When the nearest metal to an H on metal at interstitial H (charge -1) in amorphous InGaZnO4 is calculated with LAK ΔSCF on r²SCAN geometries (remark: not checked against measurements; a learned potential made the glass; some sites aren't minima in HSE06; some sites include a lasting rearrangement of the glass; most sites probably have a lower form), the scatter (1σ) of the core-level Ga 2p binding-energy shift (over 17 sites where that is Ga) is 0.25 eV.